DFT results

r2SCAN+rVV10 gives vacancy-compensated Sr-doped Pca2₁ ZrO2, Sr on 6.25% of cation sites and vacancies on 3.12% of O sites (uniform cation-plane-crossing switching path through Pbcm (oxygen crosses), (111) film, ε_biax = 0%, one quasirandom Zr30Sr2O62 cell) (remark: not checked against measurements) a transition-state energy for polarization switching, relative to the initial polar state of 120.0 meV per formula unit, an E_reversed − E_initial (dopants fixed in place) of 0.0 meV per formula unit, a Ps = ΔP/2 along the c axis of 62.3 μC cm⁻² and an out-of-plane spontaneous polarization of 36.1 μC cm⁻².

HSE06 on r2SCAN+rVV10 geometries gives polar orthorhombic (Pca21) HfO2 with Ca on 3.12% of the cation sites, compensating vacancies on 1.56% of the O sites and uncompensated vacancies on 3.12% of the O sites (stress-free, one quasi-random Hf31CaO61 cell, uniform polarization reversal through the tetragonal structure) (remark: not checked against measurements; probably an upper bound) a transition-state energy for polarization switching, relative to the initial polar state of 60.6 meV per formula unit.

DFT (LDA) gives polar orthorhombic (Pca21) HfO2 with uncompensated vacancies on 1.56% of the O sites ((001) film at 0% biaxial strain, Hf32O63 cell, lowest unconstrained path found for polarization reversal in 32 formula units) (remark: not checked against measurements; a path that begins at a vacancy wasn't tried) a transition-state energy for polarization switching, relative to the initial polar state of 36.1 meV per formula unit.

DFT-PBEsol predicts that polar orthorhombic (Pca21) ZrO2 with La on 6.25% of the cation sites and compensating vacancies on 1.56% of the O sites ((111) film at -2% biaxial strain, one quasi-random Zr30La2O63 cell, uniform polarization reversal with the polar and spacer layers swapping roles) (remark: not checked against measurements) has a transition-state energy for polarization switching, relative to the initial polar state of 31.9 meV per formula unit, an E_reversed − E_initial (dopants fixed in place) of 29.0 meV per formula unit and a Ps = ΔP/2 along the c axis of 45.0 μC cm⁻².

DFT-r2SCAN gives polar o-HfO2 co-doped on the cation sublattice with Y (3.12%) and V (3.12%) (fully relaxed, one Hf30YVO64 SQS, uniform shift-across (SA) switching path through Pbcm, O passing through the cation planes) (remark: not checked against measurements) a transition-state energy for polarization switching, relative to the initial polar state of 170.9 meV per formula unit, an E_reversed − E_initial (dopants fixed in place) of -0.4 meV per formula unit and a Ps = ΔP/2 along the c axis of 73.5 μC cm⁻².

HSE06 on r2SCAN+rVV10 geometries predicts that HfO2:Ce (Pca2₁, Ce on 6.25% of cation sites) ((001) thin film, in-plane biaxial strain +3%, one Hf30Ce2O64 quasirandom supercell, homogeneous ferroelectric switching along the polar/spacer layer-exchange path) (remark: not checked against measurements; the path passes a structure below both polar states; may be too low, as this method's own top may lie elsewhere) has a transition-state energy for polarization switching, relative to the initial polar state of 0.9 meV per formula unit.

HSE06 on r2SCAN+rVV10 geometries predicts that GaN (wurtzite), Lu content 33.3% of cation sites ((0001) epitaxial film, biaxial strain of +1%, alloy modelled by one Ga32Lu16N48 SQS, spatially uniform P reversal passing through hexagonal BN-like layers) (remark: not checked against measurements) has a transition-state energy for polarization switching, relative to the initial polar state of 312.5 meV per formula unit.

HSE06 on r2SCAN+rVV10 geometries gives polar orthorhombic (Pca21) Hf0.5Zr0.5O2 with Ti on 12.5% of the cation sites ((001) film at -2% biaxial strain, one quasi-random Hf14Zr14Ti4O64 cell, uniform polarization reversal through the tetragonal structure) (remark: not checked against measurements) a transition-state energy for polarization switching, relative to the initial polar state of 67.8 meV per formula unit.

DFT-PBEsol predicts that ZrO2:(La,H) in the polar Pca2₁ phase, 3.12% cation-site La and 1.56% anion-site H (fully relaxed at zero stress, one Zr31LaO63H special quasirandom structure, uniform switching path that exchanges the polar and spacer layers) (remark: not checked against measurements) has a transition-state energy for polarization switching, relative to the initial polar state of 47.0 meV per formula unit, an E_reversed − E_initial (dopants fixed in place) of 13.8 meV per formula unit and a Ps = ΔP/2 along the c axis of 52.3 μC cm⁻².

r2SCAN+rVV10 predicts that ZrO2:Sn (Pca2₁, Sn on 6.25% of cation sites) (uniform cation-plane-crossing switching path through Pbcm (oxygen crosses), (001) film, ε_biax = -2%, one quasirandom Zr30Sn2O64 cell) (remark: not checked against measurements) has a transition-state energy for polarization switching, relative to the initial polar state of 121.0 meV per formula unit, an E_reversed − E_initial (dopants fixed in place) of 0.2 meV per formula unit and a Ps = ΔP/2 along the c axis of 65.7 μC cm⁻².

r2SCAN+rVV10 predicts that Pca2₁ ZrO2:N (3.12% anion-site substitution, 1.56% of O sites vacant for charge compensation) ((001) film, -2% biaxial strain, Zr32O61N2 supercell, uniform switching with O crossing the cation planes via Pbcm) (remark: not checked against measurements) has a transition-state energy for polarization switching, relative to the initial polar state of 128.5 meV per formula unit, an E_reversed − E_initial (dopants fixed in place) of 19.6 meV per formula unit and a Ps = ΔP/2 along the c axis of 65.2 μC cm⁻².

DFT-PBEsol gives polar orthorhombic (Pca21) HfO2 with Ca on 6.25% of the cation sites and compensating vacancies on 3.12% of the O sites ((001) film at +2% biaxial strain, one quasi-random Hf30Ca2O62 cell, uniform polarization reversal with oxygen crossing the cation planes, through Pbcm) (remark: not checked against measurements) a transition-state energy for polarization switching, relative to the initial polar state of 155.3 meV per formula unit, an E_reversed − E_initial (dopants fixed in place) of 0.0 meV per formula unit and a Ps = ΔP/2 along the c axis of 66.6 μC cm⁻².

HSE06 on r2SCAN+rVV10 geometries gives wurtzite AlN doped with Zr (6.25% of cation sites), charge-compensated by cation vacancies (2.08% of cation sites) ((0001) film, +3% biaxial strain, one Al44Zr3N48 SQS, lowest-barrier unconstrained switching path found, 48 f.u.) (remark: not checked against measurements) a transition-state energy for polarization switching, relative to the initial polar state of 58.3 meV per formula unit.

DFT-r2SCAN predicts that polar o-Hf0.5Zr0.5O2 co-doped on the cation sublattice with Sr (3.12%) and Ta (6.25%) (fully relaxed at zero stress, one Zr15Hf14Ta2SrO64 special quasirandom structure, uniform switching path that exchanges the polar and spacer layers) (remark: not checked against measurements) has a transition-state energy for polarization switching, relative to the initial polar state of 52.3 meV per formula unit, an E_reversed − E_initial (dopants fixed in place) of 0.2 meV per formula unit and a Ps = ΔP/2 along the c axis of 51.7 μC cm⁻².

DFT-r2SCAN gives polar o-ZrO2 co-doped on the cation sublattice with Y (3.12%) and V (3.12%) (zero stress, one Zr30YVO64 SQS supercell, best unconstrained minimum-energy path found for switching 32 f.u.) (remark: not checked against measurements) a transition-state energy for polarization switching, relative to the initial polar state of 16.7 meV per formula unit.

HSE06 on r2SCAN+rVV10 geometries gives vacancy-compensated Ba-doped Pca2₁ Hf0.25Zr0.75O2, Ba on 3.12% of cation sites and vacancies on 1.56% of O sites (fully relaxed, one Zr24Hf7BaO63 SQS, uniform shift-across (SA) switching path through Pbcm, O passing through the cation planes) (remark: not checked against measurements) a transition-state energy for polarization switching, relative to the initial polar state of 162.0 meV per formula unit.

HSE06 on r2SCAN+rVV10 geometries predicts that vacancy-compensated Mg-doped Pca2₁ ZrO2, Mg on 6.25% of cation sites and vacancies on 3.12% of O sites (uniform cation-plane-crossing switching path through Pbcm (oxygen crosses), (001) film, ε_biax = 0%, one quasirandom Zr30Mg2O62 cell) (remark: not checked against measurements; the polar phase is strongly distorted; includes an atom's hop to another site) has a transition-state energy for polarization switching, relative to the initial polar state of 160.1 meV per formula unit.

DFT-r2SCAN gives the polar o-phase of ZrO2 (Pca2₁) (film orientation (011), -1% biaxial strain, lowest unconstrained path located for switching 32 formula units) (remark: not checked against measurements) a transition-state energy for polarization switching, relative to the initial polar state of 32.5 meV per formula unit.

DFT-PBEsol predicts that wurtzite GaN with Be on 25% of the cation sites and Si on 25% of the cation sites (stress-free, one quasi-random Ga24Be12Si12N48 cell, uniform polarization reversal through the layered hexagonal structure) (remark: not checked against measurements) has a transition-state energy for polarization switching, relative to the initial polar state of 456.9 meV per formula unit, an E_reversed − E_initial (dopants fixed in place) of 0.9 meV per formula unit and a Ps = ΔP/2 along the c axis of 146.8 μC cm⁻².

DFT-r2SCAN gives polar orthorhombic (Pca21) HfO2 with Al on 12.5% of the cation sites and compensating vacancies on 3.12% of the O sites ((111) film at 0% biaxial strain, one quasi-random Hf28Al4O62 cell, uniform polarization reversal with oxygen crossing the cation planes, through Pbcm) (remark: not checked against measurements; a more distorted form of the stress-free polar phase is lower) a transition-state energy for polarization switching, relative to the initial polar state of 200.4 meV per formula unit, an E_reversed − E_initial (dopants fixed in place) of 23.3 meV per formula unit and a Ps = ΔP/2 along the c axis of 86.5 μC cm⁻².

DFT-PBEsol predicts that (Ca, Zr)-codoped w-AlN with Ca on 8.33% and Zr on 8.33% of cation sites ((0001) film, 0% biaxial strain, one Al40Ca4Zr4N48 SQS, lowest-barrier unconstrained switching path found, 48 f.u.) (remark: not checked against measurements) has a transition-state energy for polarization switching, relative to the initial polar state of 74.7 meV per formula unit.

r2SCAN+rVV10 predicts that polar orthorhombic (Pca21) ZrO2 with Al on 6.25% of the cation sites and compensating vacancies on 1.56% of the O sites, with the dopants filling adjacent cation planes in turn, normal to the polar phase's b axis (stress-free, Zr30Al2O63 cell, uniform polarization reversal through the tetragonal structure) (remark: not checked against measurements; the path passes a structure below both polar states) has a transition-state energy for polarization switching, relative to the initial polar state of 9.0 meV per formula unit.

DFT (LDA) gives Hf0.75Zr0.25O2:Ge (Pca2₁, Ge on 6.25% of cation sites) (stress-free, single Hf23Zr7Ge2O64 special quasirandom structure, collective polarization reversal through the nonpolar tetragonal intermediate) (remark: not checked against measurements) a transition-state energy for polarization switching, relative to the initial polar state of 35.8 meV per formula unit, an E_reversed − E_initial (dopants fixed in place) of 7.4 meV per formula unit and a Ps = ΔP/2 along the c axis of 49.3 μC cm⁻².

HSE06 on r2SCAN+rVV10 geometries gives (Be, Sn)-codoped w-GaN with Be on 8.33% and Sn on 8.33% of cation sites (0 GPa, one Ga40Be4Sn4N48 quasirandom supercell, spatially uniform +P to −P switching through P6_3/mmc) (remark: not checked against measurements) a transition-state energy for polarization switching, relative to the initial polar state of 424.3 meV per formula unit.